First-principles data

Compound	Symmetry	System	Theory	Theoretical band gap [eV]
SrAuZnSi2	I-4m2	(100) surface, 8.5 Å film	HSE06 hybrid DFT	0.00
Ga3In3P2As4	C222	-	BEEF-vdW	0.21
Hf2Au2In	P42/mnm	(101) surface, 10.2 Å film	HISS	0.00
PbCdO3	R-3	-	DFT (PBEsol)	0.00